crystal & method & remark & result \\
\hline
crystalline Hf$_{3}$WN$_{4}$/a-ZrO$_{2}$ interface, with 7 O/nm² at the interface & r2SCAN & a learned potential made the glass & workfunction of the detached gate metal 5.524 eV \\
Cd on amorphous HfO2 & r2SCAN & a learned potential made the glass & workfunction of the detached gate metal 3.846 eV; rigid work of separation 0.511 J/m² \\
crystalline CuW/a-HfSiO$_{4}$ interface & r2SCAN & a learned potential made the glass & workfunction of the detached gate metal 4.160 eV; rigid work of separation 1.889 J/m² \\
Ir$_{3}$W/a-HfO$_{2}$ interface & r2SCAN & a learned potential made the glass & workfunction of the detached gate metal 4.873 eV; rigid work of separation 2.137 J/m² \\
crystalline Ta$_{3}$HfN$_{4}$/a-ZrO$_{2}$ interface, with 7 O/nm² at the interface & r2SCAN & a learned potential made the glass & workfunction of the detached gate metal 5.960 eV \\
NiTa/a-HfO$_{2}$ interface & r2SCAN & a learned potential made the glass & workfunction of the detached gate metal 4.192 eV; rigid work of separation 2.967 J/m² \\
crystalline IrV/a-Al$_{2}$O$_{3}$ interface, with 7 O/nm² at the interface & r2SCAN & a learned potential made the glass & workfunction of the detached gate metal 5.519 eV; rigid work of separation 2.372 J/m² \\
crystalline Ir$_{3}$Pd/a-ZrO$_{2}$ interface & r2SCAN & a learned potential made the glass & workfunction of the detached gate metal 5.449 eV; rigid work of separation 1.347 J/m² \\